Simulation summary

compound & system & functional & remark & result \\
\hline
amorphous SiO$_2$ with 4.1×10¹⁴ OH/cm² & reaction [C5H9O2]* + Mo(CO)6 → [C5H9O2]Mo(CO)5* + CO at a full inhibitor layer of pivalic acid (bound by tBuCOOH + OH* → C5H9O2* + H2O; 2.8 per nm²), less one molecule per cell,, 1.45 nm² surface unit cell & optB88-vdW//r²SCAN+rVV10 & not checked against measurements; one patch of a glass that a learned potential made; the separated products may be too high; the slab has a lower form & reaction energy (from the separated reactants to the separated products) 0.19 eV \\
the reaction Al(Me-amd)(CH3)* → Al(Me-amd)* + CH3* on Al-terminated θ-CuAl2(001) precovered with 8.2 N per nm² & 1.46 nm² cell, Me-amd: N,N'-dimethylacetamidinate & rev-vdW-DF2 & this method puts whole depositions too far uphill; the surface itself rearranges; the search may have missed a lower arrangement of the layer; may include a further rebuilding of the surface & reaction energy (each species adsorbed separately) 0.97 eV \\
clean NiSi(010) (Pnma setting, b the shortest axis) & reaction MoOCl4 → MoOCl3* + Cl*, 1.13 nm² surface unit cell & r²SCAN+rVV10 & not checked against measurements; a structure isn't fully relaxed; the slab has a lower form & reaction energy (from the separated reactants to the adsorbed products, with the surface annealed) -4.87 eV \\
reaction CH$_3$CH$_2$CH$_2$* → CH$_3$CH$_2$CH* + H* on Ru/Si-terminated CsCl-type RuSi(110) & - & RPBE//rev-vdW-DF2 & not checked against measurements & reaction energy (each species adsorbed separately) 0.54 eV \\
Ru(OH)F₄* → RuF₄* + OH* on Ru(0001) & - & r²SCAN+rVV10//rev-vdW-DF2 & this method puts whole depositions too far uphill & reaction energy (each species adsorbed separately) -0.22 eV \\
the reaction CH3CH* → CH3C* + H* on Si-terminated C49-TiSi2(021) (axes a < c < b) & - & RPBE//rev-vdW-DF2 & not checked against measurements & reaction energy (each species adsorbed separately) -0.19 eV \\
bare Cu(111) & reaction AlH3(NMe3) → AlH3* + NMe3* (AlH3(NMe3) = trihydrido(trimethylamine)aluminium), 0.88 nm² cell & rev-vdW-DF2//r²SCAN+rVV10 & not checked against measurements & reaction energy (from the separated reactants to the adsorbed products, with the surface annealed) -1.19 eV \\
Rh(211): cyclo[C(CH$_2$CH$_3$)(O)CHCHCHCH]* → cyclo[C(CH$_2$CH$_3$)(O)CHCCHCH]* + H* & - & optB88-vdW//rev-vdW-DF2 & not checked against measurements & reaction energy (each species adsorbed separately) 0.30 eV \\
borophosphosilicate glass with three B and two P to 14 Si (modelled as Si28B6P4O75) & reaction Si-O + H2O → Si-OH + H-O of one molecule with one Si-O bond, at one 1.62 Å bond picked as typical, with the attacked Si bonded to 4 O, and the leaving O to 2 Si at an angle of 143° to the bond & PBE0-D3(BJ) on r²SCAN+rVV10 geometries & the same calculation in r2SCAN+rVV10 missed its lab check on reaction energies; the glass is a bond-switching model & reaction energy (from the free gas and the empty glass, negative if favourable) 0.36 eV \\
reaction of adsorbed N$_2$H$_4$ with adsorbed O to give adsorbed NH$_2$NH and adsorbed OH on Mo(110) pre-covered with 6.2 O atoms per nm² & 1.12 nm² surface supercell & r²SCAN+rVV10//rev-vdW-DF2 & not checked against measurements & reaction energy (each species adsorbed separately) -0.58 eV \\
decomposition of adsorbed SiHOCH(CH$_2$N(CH$_3$)$_2$)(CH$_3$) to adsorbed dmap and SiH on Ni-terminated δ-phase Ni$_2$Si(100) (lattice parameters b < a < c) & dmap: 1-dimethylamino-2-propoxide & r²SCAN+rVV10//rev-vdW-DF2 & not checked against measurements & reaction energy (each species adsorbed separately) -0.04 eV \\
decomposition of surface-bound Ir(CH$_2$CHCH$_2$)$_2$ to surface-bound Ir(CH$_2$CHCH$_2$)(CH$_2$CHCH) and hydrogen adatom on Ir(111) & - & r²SCAN+rVV10//rev-vdW-DF2 & this method puts whole depositions too far uphill & reaction energy (each species adsorbed separately) -0.47 eV \\
clean (110) facet of W & reaction benzotriazole → C6H5N3* (with its ring open), 1.13 nm² surface unit cell & r²SCAN+rVV10 & not checked against measurements & reaction energy (from the separated reactants to the adsorbed products) -5.23 eV \\
CH$_2$OH(a) → HCHO(a) + H(a) on the Si-terminated (112) face of the tetragonal polymorph of MoSi$_2$ & - & rev-vdW-DF2 & not checked against measurements & reaction energy (each species adsorbed separately) -0.62 eV \\
SiICH$_3$ dissociation into CH$_3$ and SiI on the Si-terminated (011) surface of PtSi (lattice axes b < a < c) & - & optB88-vdW//rev-vdW-DF2 & not checked against measurements & reaction energy (each species adsorbed separately) -0.50 eV \\
bare TiN(100) & reaction [C6H6N]* + Mo(PhEt)2 → [C6H6N]Mo(PhEt)* + PhEt (Mo(PhEt)2 = bis(ethylbenzene)molybdenum) at a full inhibitor layer of aniline (bound by aniline → C6H6N* + ½ H2; 4.5 per nm²), less one molecule per cell,, 1.78 nm² cell & optB88-vdW//r²SCAN+rVV10 & not checked against measurements; a structure isn't fully relaxed & reaction energy (from the separated reactants to the adsorbed products) 0.28 eV; reaction energy (from the separated reactants to the separated products) 1.08 eV \\
dissociation of adsorbed IrF$_3$ into adsorbed IrF$_2$ and an adsorbed F atom on Si-terminated IrSi(011) (axes b < a < c) & - & RPBE//rev-vdW-DF2 & this method puts whole depositions too far uphill & reaction energy (each species adsorbed separately) -1.18 eV \\
cleavage of SiH$_3$SiH* into SiH$_3$* and SiH* on MnP-type RhSi(011) terminated by Si (axis convention b < a < c) & - & r²SCAN+rVV10//rev-vdW-DF2 & not checked against measurements & reaction energy (each species adsorbed separately) -0.44 eV \\
(2×1)-reconstructed Si(100) carrying one H on every dimer atom & etch step (*Si)2(*SiH)GeH + H(g) → (*Si)(*SiH)GeH2 + *Si• (H• breaking the Ge-Si back bond, from the Ge side; Ge in place of the reacting Si atom), surface unit cell of 1.18 nm² & HSE06-D3(BJ)//r²SCAN+rVV10 & not checked against measurements & reaction energy (from the separated reactants to the product) -0.78 eV \\
RhH(PF$_3$)$_4$(ads) → Rh(PF$_3$)$_4$(ads) + H(ads) on RhAl(110) with mixed Al/Rh termination & - & optB88-vdW//rev-vdW-DF2 & this method puts whole depositions too far uphill & reaction energy (each species adsorbed separately) -1.25 eV \\
HfSiO$_4$ in non-crystalline form & reaction Si-O + H2 → Si-H + H-O of one molecule with one Si-O bond, one reaction site chosen for a low transition state: 1.59 Å bond, attacked Si 4-fold coordinated by O, leaving O linked to 1 Si and 1 Hf at 103° from the bond & r²SCAN+rVV10 & this method missed its lab check on reaction energies; a learned potential made the glass; other bonds change too; the search is unsure in glasses with a metal; the attacked bond doesn't fully break & reaction energy (from the free gas and the empty glass, negative if favourable) 0.52 eV \\
wurtzite CoO(0001) with 5.7 bridging OH per nm² (a model of cobalt's native oxide) & reaction MoCl5 → MoCl4* + Cl* at a full inhibitor layer of butanethiol (bound by BuSH + OH* → C4H9S* + H2O; 5.7 per nm²), 1.40 nm² cell & r²SCAN+rVV10 & not checked against measurements; a surface atom is drawn up, over an unknown barrier; other bonds change too & reaction energy (from the separated reactants to the adsorbed products) -0.53 eV \\
the reaction H2* → 2 H* on Si-terminated CoSi2(111) precovered with 8.1 Cl per nm² & 1.12 nm² cell & optB88-vdW//rev-vdW-DF2 & not checked against measurements; the surface itself rearranges & reaction energy (each species adsorbed separately) -0.15 eV \\
clean (0001) facet of Co & reaction [C6H5N]H* + MoO2Cl2 → [C6H5N]MoO2Cl* + HCl at a full inhibitor layer of aniline (bound by aniline → C6H6N* + ½ H2; 2.0 per nm²), 1.47 nm² surface unit cell & r²SCAN+rVV10 & not checked against measurements; the separated products may be too high & reaction energy (from the separated reactants to the separated products) -1.92 eV \\
decomposition of surface-bound CH$_3$C(CH$_2$)(CH$_3$)NH$_2$ to surface-bound CH$_3$C(CH)(CH$_3$)NH$_2$ and hydrogen adatom on Ni(111) & - & rev-vdW-DF2 & not checked against measurements & reaction energy (each species adsorbed separately) -0.29 eV \\
amorphous Si3N4 with 4.3 NH2 and 4.3 NH per nm² & reaction N-H* + Ru(tmm)(CO)3 → N-Ru(CO)3(tmm·H)* (Ru(tmm)(CO)3 = tricarbonyl(trimethylenemethane)ruthenium) at a full inhibitor layer of benzotriazole (bound by benzotriazole + NH2* → C6H4N3* + NH3; 3.4 per nm²), less one molecule per cell,, 1.16 nm² cell & r²SCAN+rVV10 & not checked against measurements; its edge-sharing tetrahedra may be unusually reactive; one patch of a glass that a learned potential made; the slab has a lower form & reaction energy (from the separated reactants to the adsorbed products) 0.49 eV \\
CCO* → CO* + C* on Pt(111) & - & r²SCAN+rVV10//rev-vdW-DF2 & not checked against measurements & reaction energy (each species adsorbed separately) -0.85 eV \\
non-crystalline silicon oxycarbide containing 9 atom % C but no H (simulation cell Si$_{42}$C$_{10}$O$_{64}$) & reaction Si-O + H2 → Si-H + H-O of one molecule with one Si-O bond, at a typical Si–O–Si linkage of 134°, breaking bond 1.63 Å, target Si bonded to 4 O, leaving O to 2 Si & rev-vdW-DF2 on r²SCAN+rVV10 geometries & the same calculation in r2SCAN+rVV10 missed its lab check on reaction energies; the glass is a bond-switching model & reaction energy (from the free gas and the empty glass, negative if favourable) 1.59 eV \\
hydroxylated monoclinic ZrO2(-111), with 4.5 bridging OH per nm² & reaction [C6H6N]* + Ru(EtCp)2 → EtCp* + [C6H6N]Ru(EtCp)* (Ru(EtCp)2 = bis(ethylcyclopentadienyl)ruthenium) at a full inhibitor layer of aniline (bound by aniline + OH* → C6H6N* + H2O; 2.3 per nm²), 1.33 nm² cell & r²SCAN+rVV10 & not checked against measurements & reaction energy (from the separated reactants to the adsorbed products) 0.95 eV \\
clean Si(001)-2×1 & reaction SbH3(g) → SbH2* + H* (dissociative adsorption) at neighbouring atoms of two dimers in one row (bare Ge and bare Ge), 2.36 nm² cell & RPBE//r²SCAN+rVV10 & not checked against measurements & reaction energy (from the separated reactants to the product) -0.99 eV \\
the reaction AlH(N(CH3)2)2* → AlH(N(CH3)2)* + N(CH3)2* on Al-terminated Al3Ti(110) & - & RPBE//rev-vdW-DF2 & this method puts whole depositions too far uphill & reaction energy (each species adsorbed separately) 0.18 eV \\
clean GaAs(001)-β2(2×4) & reaction 2 As (top layer) → As2(g) + a dimer vacancy (desorption of a group V dimer) at the two atoms of one dimer (bare As and bare As), the dimer is a top one, 2.55 nm² cell & rev-vdW-DF2//r²SCAN+rVV10 & not checked against measurements; for the first to leave a perfect terrace & reaction energy (to the separated products) 3.03 eV \\